- tetragonal La1 Rh1 Sb1 (I4₁md, no. 109): r2SCAN+rVV10 nearest neighbours (Rh–Sb) 2.59 Å, nearest neighbours (La–Rh) 3.21 Å
- monoclinic Ac1 Bi1 Cs2 Se4 (P2/m, no. 10): r2SCAN+rVV10 electron mass (along b) 0.17 m_e, electron mass (at 9° from [101]) 0.60 m_e, electron mass (at 2° from [10−1]) 2.0 m_e
- cubic F6 Pd1 Rb2 (Fm-3m, no. 225): r2SCAN bulk over shear modulus 2.09, longitudinal sound speed 2.80 km/s, transverse sound speed 1.52 km/s, mean sound speed 1.69 km/s, Debye temperature 195 K, minimum lattice thermal conductivity 0.49 W/(m K)
- BiCoSeO6 (P-31c): HSE06 calculated band gap 3.05 eV